DFT results

Crystal, Space group, System, Functional, Remark, Result
Ir, Fm-3m, "step along [1-12] on the (110) surface, unreconstructed, one layer high", r²SCAN+rVV10 on rescaled PBEsol geometries, this method missed its lab check; not converged with the slab's thickness or the k-mesh, step formation energy per length (extrapolated to an isolated step from terraces 4.4 to 13.3 Å wide) 46.1 meV/Å
titanium nitride, Fm-3m, "close-packed ledge of type B (triangular microfacet) on the (111) surface, Ti-terminated,, 1 ML high, unreconstructed", GGA-PBEsol, the same calculation in r2SCAN+rVV10 missed its lab check; the unreconstructed terrace may be unstable against steps, step formation energy per length (extrapolated to an isolated step from terraces 6.0 to 13.8 Å wide) -184.9 meV/Å
molybdenum disilicide, -, "ledge along [001] on the (110)-oriented surface, C11b structure, unreconstructed, one-layer-high step edge", RPBE on rescaled PBEsol geometries, the same calculation in r2SCAN+rVV10 missed its lab check, step formation energy per length (extrapolated to an isolated step from terraces 4.5 to 11.3 Å wide) 122.2 meV/Å
nickel, Fm-3m, "B step edge (close-packed, triangular microfacet) on the (111) face, 1 ML high, unreconstructed", GGA-PBEsol, the same calculation in r2SCAN+rVV10 missed its lab check, step formation energy per length (extrapolated to an isolated step from terraces 4.9 to 13.4 Å wide) 169.3 meV/Å